DFT-LDA gives cubic Ba₂NbSnO₆ (space group Fm-3m, No. 225) (remark: doubtful: the cell and its end members may not have kept one structure) a mixing energy relative to BaNbO₃ and BaSnO₃ in the Pm-3m structure of 83.27 meV per atom.